Computed values

amorphous gallium-zinc oxide (5:1 Ga:Zn), O atom (bonded to 2 Ga and 1 Zn; 3.71 Å from the defect) at interstitial H (charge +1; as a hydroxyl; nearest metals Ga at 2.3 Å, Zn at 2.3 Å, Ga at 2.7 Å, Ga at 3.0 Å and Ga at 3.6 Å) / LAK on r2SCAN geometries (remark: such values missed their lab check; a learned potential made the glass) / C_Q (e²qQ/h) of ¹⁷O: 4.18 MHz
amorphous indium-gallium oxide (1:5 In:Ga), O atom (neighbours Ga at 1.93 Å (which has 5 O), Ga at 1.96 Å (4 O), In at 2.10 Å (6 O), In at 2.28 Å (6 O); 3.58 Å from the defect) at an O vacancy (charge +2; the missing O was bonded to 3 Ga; nearest metals Ga at 1.6 Å, Ga at 2.4 Å, Ga at 3.1 Å, In at 3.3 Å and Ga at 3.6 Å) / HSE06 on r2SCAN geometries (remark: such values missed their lab check; a learned potential made the glass; includes a lasting rearrangement of the glass) / C_Q (e²qQ/h) of ¹⁷O: 3.96 MHz / EFG asymmetry parameter η: 0.18
amorphous indium-gallium oxide (1:2 In:Ga), O atom (bonded to 1 In and 2 Ga; 2.94 Å from the defect) at an O vacancy holding one H (charge +1; as H on metal; the missing O was bonded to 1 In and 2 Ga; nearest metals Ga at 1.9 Å, In at 2.3 Å, Ga at 2.5 Å, Ga at 2.8 Å and Ga at 3.5 Å) / LAK on r2SCAN geometries (remark: such values missed their lab check; a learned potential made the glass) / C_Q (e²qQ/h) of ¹⁷O: 4.82 MHz
In-Ga-Zn oxide (amorphous, 2:1:3 metal atomic ratio), O atom (bonded to 3 In; 3.72 Å from the defect) at an O vacancy holding two H (charge 0; as two H on metals; the missing O was bonded to 3 In and 1 Zn; nearest metals In at 2.0 Å, In at 2.1 Å, Zn at 2.5 Å, In at 2.6 Å and Zn at 3.2 Å) / r2SCAN (remark: such values missed their lab check; a learned potential made the glass) / C_Q (e²qQ/h) of ¹⁷O: 5.51 MHz / EFG asymmetry parameter η: 0.51
amorphous InGaZnO4 quenched at 3 K/ps, O atom (bonded to 3 In and 1 Ga; 3.21 Å from the defect) at interstitial H (charge -1; as H on metal; nearest metals In at 1.8 Å, Zn at 2.5 Å, Ga at 2.9 Å, In at 3.1 Å and Ga at 3.1 Å) / LAK on r2SCAN geometries (remark: such values missed their lab check; a learned potential made the glass; usually not the lowest form at this charge; includes a lasting rearrangement of the glass) / C_Q (e²qQ/h) of ¹⁷O: 2.16 MHz
amorphous gallium-zinc oxide (1:1 Ga:Zn), O atom (bonded to 2 Ga and 1 Zn; 2.52 Å from the defect) at interstitial H (charge -1; as H on metal; nearest metals Zn at 1.6 Å, Zn at 1.7 Å, Ga at 3.2 Å, Ga at 3.2 Å and Ga at 3.5 Å) / r2SCAN (remark: such values missed their lab check; a learned potential made the glass; usually not the lowest form at this charge; includes a lasting rearrangement of the glass) / C_Q (e²qQ/h) of ¹⁷O: -3.84 MHz / EFG asymmetry parameter η: 0.26
In-Ga-Zn oxide (amorphous, 3:2:1 metal atomic ratio), O atom (bonded to 3 In and 1 Ga; 2.49 Å from the defect) at an O vacancy (charge 0; the missing O was bonded to 2 In, 1 Ga and 1 Zn; nearest metals In at 1.7 Å, Ga at 1.8 Å, Zn at 2.2 Å, In at 2.4 Å and In at 3.4 Å) / r2SCAN (remark: such values missed their lab check; a learned potential made the glass) / C_Q (e²qQ/h) of ¹⁷O: 2.91 MHz / EFG asymmetry parameter η: 0.79
In-Ga-Zn oxide (amorphous, 1:2:1 metal atomic ratio), O atom (bonded to 1 In and 2 Ga; 2.70 Å from the defect) at an O vacancy holding two H (charge +2; as one H on metal and a hydroxyl; the missing O was bonded to 2 Ga and 1 Zn; nearest metals Ga at 1.6 Å, Zn at 2.7 Å, Ga at 2.8 Å, Ga at 2.8 Å and Ga at 3.1 Å) / LAK on r2SCAN geometries (remark: such values missed their lab check; a learned potential made the glass) / C_Q (e²qQ/h) of ¹⁷O: 5.16 MHz
amorphous gallium-zinc oxide (2:1 Ga:Zn), O atom (bonded to 1 Ga and 3 Zn at 1.88 to 2.03 Å), pristine, quenched model 4 / r2SCAN (remark: such values missed their lab check; a learned potential made the glass) / C_Q (e²qQ/h) of ¹⁷O: 3.35 MHz / EFG asymmetry parameter η: 0.58
glassy Ga2O3, O atom (neighbours Ga at 1.78 Å (which has 4 O), Ga at 1.81 Å (4 O); 3.04 Å from the defect) at an O vacancy with one H 2.5 Å away (charge -1; as H on metal; the missing O was bonded to 3 Ga; the metals nearest to the vacant site are Ga at 1.1 Å, Ga at 1.6 Å, Ga at 2.5 Å, Ga at 3.1 Å and Ga at 3.4 Å) / r2SCAN (remark: such values missed their lab check; a learned potential made the glass; metals trap two of the electrons; the sign means little, as η is near 1) / C_Q (e²qQ/h) of ¹⁷O: 5.29 MHz / EFG asymmetry parameter η: 0.94
glassy In2O3, O atom (bonded to 4 In at 2.08 to 2.29 Å) (the lower in coupling of 2 such), pristine, quenched model 6 / HSE06 on r2SCAN geometries (remark: such values missed their lab check; a learned potential made the glass) / C_Q (e²qQ/h) of ¹⁷O: -2.47 MHz
amorphous indium-gallium oxide (1:1 In:Ga), O atom (bonded to 3 Ga at 1.85 to 2.05 Å), pristine, quenched model 7 / r2SCAN (remark: such values missed their lab check; a learned potential made the glass) / C_Q (e²qQ/h) of ¹⁷O: 5.18 MHz / EFG asymmetry parameter η: 0.69